Computed values

Crystal, Symmetry, System, Functional, Remark, Result
SrTaP2O8, C2/m, same cell size and shape as SrVP2O8, r²SCAN+D3(BJ)-ATM, -, density of states within about 0.4 eV of the Fermi level 0.334 states/eV per atom
WSnS4, P-6m2, -, r²SCAN0, -, computed band gap 1.34 eV
PbCd2SSe2, P-3m1, -, TM, -, hole mass (harmonic mean over directions) 0.484 m_e
Au2HgSiS2Se2, C2, -, GGA-PBEsol, -, lowest optical phonon at the zone centre (negative if imaginary) 34.36 cm⁻¹; mean electronic relative permittivity 9.974; long-wavelength refractive index (mean over directions) 3.158
Mg2Zn2SnPbO8, C2/m, -, SevenNet-l3i5 (machine-learned potential), -, shear modulus (Hill average) 58.10 GPa; Young's modulus (Hill average) 150.9 GPa; Poisson's ratio (Hill average) 0.298; longitudinal speed of sound in a polycrystal 5.757 km/s; transverse speed of sound in a polycrystal 3.086 km/s; elastic Debye temperature 444.3 K
Ca2MgNSb, P4/mmm, -, GGA-PBEsol, -, lowest optical phonon at the zone centre (negative if imaginary) 85.45 cm⁻¹
TiNbVW, F-43m, +1.5% biaxial strain in the (001) plane, GGA-PBEsol, -, volume 15.7 Å³ per atom
Y3ZrSn2, P-4m2, -, r²SCAN, -, density 5.960 g/cm³; mean distance to the nearest neighbour 3.181 Å; lattice constant a 4.464 Å; lattice constant c 8.323 Å; mean distance from the Y site to its first shell of neighbours 3.363 Å
Pd7Te, Fm-3m, -, GGA-PBEsol, -, lattice constant a 7.879 Å; density 11.85 g/cm³; mean distance to the nearest neighbour 2.786 Å
MgPt5, Cmmm, "+1.5% [100] uniaxial strain, lateral dimensions fixed", r²SCAN+SOC, -, density of states within about 0.2 eV of the Fermi level 0.768 states/eV per atom
HfZrSiP, R3m, on the lattice of HfZrAsP, r²SCAN, -, "resistivity times mean free path, ρλ (in the basal plane) 15.25 10⁻¹⁶ Ω m²; resistivity times mean free path, ρλ (along c) 21.35 10⁻¹⁶ Ω m²"
Hf2NbInC, P4/mmm, -, HSE, without LO-TO splitting, highest zone-center phonon 654 cm⁻¹
MnPSe4, P-1, -, rVV10, -, density of states within about 0.4 eV of the Fermi level 0.351 states/eV per atom; spin polarisation near the Fermi level -12.67 %; highest zone-centre vibration of the computed cell 337.4 cm⁻¹; largest spin moment on one atom 2.581 μB
LuBrI2, P21/m, +1.5% biaxial (010) strain at constant perpendicular cell length, HSE06+D3(BJ), -, "computed smallest direct gap 3.425 eV; energy relative to the unstrained cell 1.348 meV/atom; mean in-plane stress, positive in tension 0.391 GPa"
AlGa2P2Sb, Cm, +2% equibiaxial strain in (100), r²SCAN, -, lowest optical phonon at the zone centre (negative if imaginary) 80.28 cm⁻¹
BaCaAg2As2, P-3m1, -1% equibiaxial strain in (11-20), LDA+SOC, -, volume 22.7 Å³ per atom